HfI4 adsorbed on amorphous Si3N4 with 4.3 NH2 and 4.3 NH per nm², coverage 0.86 per nm², intact by rev-vdW-DF2//r2SCAN+rVV10 (remark: not checked against measurements; one small patch, and a learned potential made the glass; the surface is metastable, as it has a lower form; at best metastable, as a reacted form is lower in r2SCAN+rVV10) -> E<sub>ad</sub> (negative values indicate attraction to the surface) -1.71 eV